DFT results

NiAs-type AlAs (P6₃/mmc) by LDA → formation energy per atom -0.29 eV per atom [experiment: AlAs (F-43m): formation enthalpy = -27.8 kcal/mol (298 K)]
TaCu2 (I4/mmm) by RPA@r2SCAN → formation energy per atom 0.12 eV per atom
ordered Mg₀.₅Hg₀.₅S (R3m) by PBEsol → formation energy per atom -0.79 eV per atom
ordered Ga₀.₂₅Al₀.₇₅Sb₀.₅As₀.₅ (Pmm2) by r2SCAN → formation energy per atom -0.38 eV per atom
YLuVAsO8 (I-4m2) by r2SCAN → formation energy per atom -2.94 eV per atom
intermetallic ScNiSn (F4̄3m) by r2SCAN+rVV10 → formation energy per atom -0.67 eV per atom
ordered In₀.₂Ga₀.₈Sb (R3m) by PBEsol → formation energy per atom -0.09 eV per atom
intermetallic TaMo₂Pt (P4₂/mmc) by r2SCAN → formation energy per atom -0.22 eV per atom
intermetallic HfAgGa₂ (P4/mmm) by PET-OMAD-S (machine-learned potential) → formation energy per atom -0.34 eV per atom
O₄SiZn₂ (I4̄2d) by r2SCAN → formation energy per atom -2.28 eV per atom [experiment: O4SiZn2 (willemite, R-3): formation enthalpy = -1636.5 kJ/mol (298 K)]
barium magnesium antimonide (BaMg₂Sb₂) (I4/mmm) by PET-MAD-S 1.6 (machine-learned potential) → formation energy per atom -0.96 eV per atom
intermetallic BaLa₃Pd (Pm3̄m) by HSE06 (remark: doubtful: it includes the strain energy of another functional's geometry) → formation energy per atom -0.22 eV per atom